Mo5MgSe8 in F-43m, lattice parameters set to MgCr5Se8 values
functional: DFT-HSE06
theoretical band gap E_g: 0.76 eV

Al2InAgTe4 in I-4
functional: LDA+SOC
DOS within ~0.2 eV of E_F: 0.081 states/eV per atom

TiP-type HfAs, (0001) in-plane biaxial strain of +3%
functional: DFT-r2SCAN
R at 589 nm: 47.42 %
589 nm refractive index: 2.641
193 nm refractive index: 1.829
Im(ñ) at 193 nm: 2.283

Ag15P4S16Cl3 in I-43d, (110) in-plane biaxial strain of -1.5%
functional: DFT-PBEsol
lowest q = 0 optical phonon frequency ν_opt (minus sign if imaginary): 10.66 1/cm

MgCoIrSn in F-43m
functional: DFT-HSE06
formation enthalpy: -0.41 eV per atom

Sr2TeSe2 in I4/mmm
functional: SG4
average electron effective mass: 0.30 m0

Ca3YNP2 in Immm
functional: PET-OMat-S+D3(BJ) (machine-learned potential)
volume per atom: 21.7 Å³/atom

BiSe2 (bismuth diselenide) in C2/m
functional: r²SCAN+D3(BJ)
theoretical E_g (direct): 1.012 eV

Sn2IrMg in Cmcm
functional: revTPSS
DOS within ~0.2 eV of E_F: 0.287 states/eV per atom

AlPd2 in P63/mmc
functional: BEEF-vdW
formation enthalpy: -0.74 eV per atom

GeCl2Br2 in C2/c, at 6 gigapascals
functional: HSE06+D3
theoretical band gap E_g: 4.44 eV

SiH2Br2 in C2/c
functional: SevenNet-0+D3(BJ) (machine-learned potential)
volume per atom: 22.4 Å³/atom

IrRuLaAsP in C222
functional: DFT-PBEsol
DOS within ~0.4 eV of E_F: 0.522 states/eV per atom
Γ-point frequency of the computational cell's topmost phonon branch: 369.5 1/cm
total energy with respect to the C2221-ordered phase: 7.826 meV/atom

Ba4Mg4AsP3O2 in Amm2, -4.5% biaxial strain in the (010) plane
functional: DFT-HSE06
volume per atom: 20.7 Å³/atom

Pb3Co2 in P-3m1
functional: r²SCAN+rVV10
DOS within ~0.2 eV of E_F: 0.705 states/eV per atom
spin polarization near the Fermi level: -30.15 %
largest atomic spin magnetic moment: 1.487 μB

CdSn3Se4 in R-3m, R3m order with 25% unlike pairs
functional: DFT-PBEsol
total energy with respect to the R-3m-ordered phase: 0.315 meV/atom

Cu3Au-type Pt3V
functional: r²SCAN+rVV10
DOS within ~0.2 eV of E_F: 0.944 states/eV per atom
average electron speed at the Fermi level: 2.939 10⁵ m/s
spin polarization near the Fermi level: 63.69 %
largest atomic spin magnetic moment: 1.673 μB
experiment: Pt3V (phase not stated): ordered moment = 1 μB (for V, 1.7 K, atomically ordered)

Zn5CoZr in P4/mmm, (001) in-plane biaxial strain of -2.4%
functional: SCAN+rVV10
DOS within ~0.2 eV of E_F: 0.671 states/eV per atom

Hf3Co8Cu in R3m
functional: DFT-r2SCAN
volume per atom: 13.1 Å³/atom

GaAlP2 in P3m1, -1% biaxial strain in the (0001) plane
functional: DFT-PBEsol
directionally averaged hole effective mass (harmonic mean): 0.323 m0
strain energy: 2.675 meV/atom
average in-plane stress (tensile positive): -2.035 GPa

Y3NiAg2 in P4/mmm
functional: DFT-HSE06
DOS within ~0.2 eV of E_F: 0.529 states/eV per atom

Ti5Co4Ag in P4/mmm, +1% uniaxial strain along [110]
functional: PET-OMat-S (machine-learned potential)
volume per atom: 14.1 Å³/atom

NS3F in Pc
functional: PBEsol+D3(BJ)
remark: doubtful
directionally averaged hole effective mass (harmonic mean): 3.205 m0

In3Cu2Co2Sb3 in P3m1
functional: DFT-HSE06
remark: without LO-TO splitting
highest-frequency Γ mode without LO–TO splitting: 228 1/cm

ordered Ta0.25Nb0.75W0.5Mo1.5 in Immm
functional: DFT (LDA)
DOS within ~0.4 eV of E_F: 0.532 states/eV per atom

CrAsSiO in Pmmn, +−+− spin arrangement
functional: MS0
net magnetization: 0.00 μB/atom

Cu3PS4 in P-43m
functional: PET-OMAD-S (machine-learned potential)
modulus of rigidity (Hill average): 33.52 GPa
Young's modulus (Voigt–Reuss–Hill average): 89.88 GPa
elastic stiffness coefficient c11: 121.2 GPa
elastic stiffness coefficient c12: 80.32 GPa
elastic stiffness coefficient c44: 46.73 GPa
Poisson's ratio ν_H in the Hill approximation: 0.341

enargite-type copper selenophosphate
functional: DFT-r2SCAN
formation enthalpy: -0.21 eV per atom

ordered In0.5Ga0.5Sb0.5As0.5 in Cm, at 1 gigapascals
functional: DFT-PBEsol
volume per atom: 27.9 Å³/atom

MgZnSe2 in P-6m2
functional: DFT-PBEsol
elastic stiffness coefficient c44: 24.08 GPa
Poisson's ratio ν_H in the Hill approximation: 0.359
polycrystalline longitudinal elastic wave velocity v_l: 4.252 km s⁻¹
polycrystalline shear wave velocity: 1.992 km s⁻¹
Debye temperature derived from elastic moduli: 234.1 K

Al2Ir2FeMnTi2 in P-4m2
functional: r²SCAN+rVV10
net magnetization: 0.51 μB/atom

Fe6PtCo in P-6m2
functional: EAM (force field)
remark: not the ground state
volume per atom: 11.6 Å³/atom